CrV3B2 (Fmm2, orthorhombic); PBEsol (remark: doubtful: the cell and its end members may not have kept one structure); energy of mixing from Cr2B and V2B in the I4/mcm structure -3.639 meV/atom